First-principles data

SnO2 in the amorphous state, reaction Sn-O + HCl → Sn-Cl + H-O of one molecule with one Sn-O bond, in the absence of the molecule, at one typical unreacted 2.07 Å bond, where the Sn to be attacked has 5 O ligands and the leaving O binds 3 Sn at 113° and 128° to that bond by r²SCAN+rVV10 (remark: a learned potential made the glass) → QTAIM charge of the attacked Sn center 2.54 e, Bader charge on the leaving O atom -1.28 e